Calculations on MnZnGe (space group P4/nmm) with HSE06 (remark: not the ground state) yield a heat of formation of -0.03 eV/atom.

Calculations on Bi3Sn (space group R-3m) with PBEsol+D3(BJ) (remark: doubtful: it includes the strain energy of another functional's geometry) yield a heat of formation of 0.01 eV/atom.

With HSE06, we obtain for CrBi2CuO6 (space group C2/m) a heat of formation of -1.18 eV/atom.

With LDA, we obtain for TiSn2O4 (space group P-3m1) a heat of formation of -1.94 eV/atom.

Calculations on Ga4GeO4 (space group I-4) with r2SCAN yield a heat of formation of -1.34 eV/atom.

Calculations on ordered Ti0.75Hf0.25 (space group P63/mmc) with optB88-vdW yield a heat of formation of 0.02 eV/atom.

With optB88-vdW, we obtain for LiGaS2 (space group I-42d) a heat of formation of -1.21 eV/atom.

Calculations on AlGa3BP5 (space group R3m) with r2SCAN yield a heat of formation of -0.39 eV/atom.